Simulation summary

Experiment gives unstrained Sr2Ta2O7 (Cmcm) a band gap of 4.6 eV (powder). Within r2SCAN meta-GGA, Sr₂Ta₂O₇ (space group Cmc2₁) (-0.75% [010] uniaxial strain) is found to have a calculated bandgap energy of 3.5 eV.
Sr2Pt3LiSn4 (space group P-4m2) (on the lattice of Sr2Pt3CuSn4) was studied in r2SCAN meta-GGA, where its calculated bandgap energy equals 0.0 eV.